When NaCePo2 (space group R-3m) is calculated with r²SCAN+rVV10, the electric field gradient (EFG) Vzz at sodium nuclei is -0.016 ×10²¹ V/m², the Na quadrupolar asymmetry parameter ηQ is 0.03, the unsigned quadrupole coupling constant (QCC) of Na is 0.040 MHz, the max. NQR freq. (Na) is 0.020 MHz, the electric field gradient (EFG) Vzz at polonium nuclei is 0.17 ×10²¹ V/m² and the Po quadrupolar asymmetry parameter ηQ is 0.47.

We ran DFT (r2SCAN) on La₅YSn₃ (space group P6₃/mcm) and found that its electronic density of states at the Fermi level N(EF) is 0.67 per eV per atom.

When Bi2O3(SeO4) (space group P1) is calculated with DFT (r2SCAN), the Pugh ratio (K/G) is 1.90, the longitudinal wave velocity is 3.47 km/s, the vt is 1.93 km/s, the average sound speed v_avg is 2.15 km/s, the Debye temperature is 261 K and the κL,min is 0.68 W m⁻¹ K⁻¹.

We ran DFT (r2SCAN) on TiRhIr4 (space group Cmmm) and found that its mean atomic volume is 14.2 Å^3/atom.

When ZrWMo₁₄ (space group Cmmm) is calculated with DFT (r2SCAN), the electronic density of states at the Fermi level N(EF) is 0.49 per eV per atom.

When Ca₂NiCoSi₄O₁₂ (space group C2) is calculated with r²SCAN+U, the 11 component of the elastic stiffness tensor in Voigt notation is 217 GPa, the 12 component of the elastic stiffness tensor in Voigt notation is 86.8 GPa, the 13 component of the elastic stiffness tensor in Voigt notation is 70.9 GPa, the 22 component of the elastic stiffness tensor in Voigt notation is 181 GPa, the 23 component of the elastic stiffness tensor in Voigt notation is 72.0 GPa and the 33 component of the elastic stiffness tensor in Voigt notation is 279 GPa.

We ran r²SCAN+rVV10 on Cs₂HfCl₅F (space group I4mm) and found that its mh* (ab plane) is 1.8 m₀ and its c-axis hole effective mass is 7.9 m₀.

We ran DFT (r2SCAN) on LiLuPtPb (space group F-43m) and found that its Lu 5d PDOS at EF (states/eV/Lu atom) is 0.014, its Lu 4f PDOS at EF (states/eV/Lu atom) is 0.00, its Pt 5d PDOS at EF (states/eV/Pt atom) is 0.00, its Pb 6s PDOS at EF (states/eV/Pb atom) is 0.00 and its Pb 6p PDOS at EF (states/eV/Pb atom) is 0.002.

When Ca₃Ga₂P₄ (space group Pnnm) is calculated with DFT (r2SCAN), the E_form is -1.05 eV atom⁻¹.

When telluronevskite (Bi₃TeSe₂) is calculated with r²SCAN+rVV10, the electric field gradient (EFG) Vzz at tellurium nuclei is -1.26 ×10²¹ V/m² and the Te quadrupolar asymmetry parameter ηQ is 0.00.

When Ti6FeGe2 (space group P-62m) is calculated with DFT (r2SCAN), the average Ti Bader charge is 1.01 e, the average Fe Bader charge is -2.33 e and the average Ge Bader charge is -1.85 e.

We ran r²SCAN + SOC on Zr₂FeGe₂ (space group P4/mbm) and found that its magnetocrystalline anisotropy K is -0.86 MJ/m³ and its MAE is -0.47 meV per magnetic atom.

We ran r²SCAN+U on K₂NiZr₂F₁₂·6H₂O (space group P2₁/c) and found that its shear modulus is 11.2 GPa, its elastic modulus is 29.8 GPa, its negative ratio of transverse to axial strain is 0.33, its density is 2.83 g/cm^3, its bulk modulus of elasticity is 26.9 GPa and its elastic anisotropy index Aᵁ is 1.4.

When ordered Mg₀.₅Cd₀.₅SiAs₂ (space group I-4) is calculated with DFT (r2SCAN), the mean atoms-in-molecules (AIM) basin volume for Mg is 7.2 Å³, the mean atoms-in-molecules (AIM) basin volume for Cd is 22.7 Å³, the mean atoms-in-molecules (AIM) basin volume for Si is 13.5 Å³ and the mean atoms-in-molecules (AIM) basin volume for As is 33.1 Å³.

When CoTa₂Se₆ (space group P-1) is calculated with r²SCAN+rVV10, the 45 component of the elastic stiffness tensor in Voigt notation is -2.4 GPa, the 46 component of the elastic stiffness tensor in Voigt notation is 1.1 GPa and the 56 component of the elastic stiffness tensor in Voigt notation is -5.1 GPa.

When Ba5Ir2O10 (space group C2221) is calculated with DFT (r2SCAN), the b-axis hole mass mh,b is 11 m₀, the hole effective mass along a is 14 m₀ and the c-axis hole effective mass is 31 m₀.

We ran r²SCAN + SOC on Ta2Nb5Co6 (space group R-3m) and found that its orbital magnetic moment of cobalt with spins along the b axis is 0.067 Bohr magnetons and its orbital magnetic moment of cobalt with spins along [1 0.50 −0.05] is 0.059 Bohr magnetons.

We ran r²SCAN+rVV10 on NaInBr₄ (space group P2₁2₁2₁) and found that its hole effective mass along a is 2.6 m₀, its b-axis hole mass mh,b is 13 m₀ and its c-axis hole effective mass is 14 m₀.

We ran DFT (r2SCAN) on Y6Mg23Pt (space group Fm-3m) and found that its L* (CIELAB colour) is 87, its redness (a*) is 0.00, its color parameter b* is 0.00 and its C* is 0.00.

When scotlandite (lead sulfite) is calculated with DFT (r2SCAN), the electron effective mass is 0.76 m₀.

When Y₃Co (space group Pnma) is calculated with DFT (r2SCAN), the density is 5.12 g/cm^3.

We ran r²SCAN+rVV10 on Rb₅PdPoO₂ (space group P4/mmm) and found that its m*_DOS (electrons) is 13 m₀, its effective DOS Nc (T = 300 K) is 1.2e+21 cm^-3, its E(next same-spin CB) − E(lowest CB) is 0.54 eV, its mh* is 6.0 m₀, its hole DOS effective mass is 6.9 m₀ and its effective valence band density of states (300 K) is 4.6e+20 cm^-3.

When CaPt₃In₆ (space group P2₁/m) is calculated with DFT (r2SCAN), the Ca 3d PDOS at EF (states/eV/Ca atom) is 0.31, the Pt 5d PDOS at EF (states/eV/Pt atom) is 0.20, the In 5s PDOS at EF (states/eV/In atom) is 0.075 and the In 5p PDOS at EF (states/eV/In atom) is 0.34.

When Ca2ZnRhO6 (space group P21/c) is calculated with DFT (r2SCAN), the 11 component of the elastic stiffness tensor in Voigt notation is 217 GPa, the 12 component of the elastic stiffness tensor in Voigt notation is 110 GPa, the 13 component of the elastic stiffness tensor in Voigt notation is 113 GPa, the 22 component of the elastic stiffness tensor in Voigt notation is 223 GPa, the 23 component of the elastic stiffness tensor in Voigt notation is 121 GPa and the 33 component of the elastic stiffness tensor in Voigt notation is 231 GPa.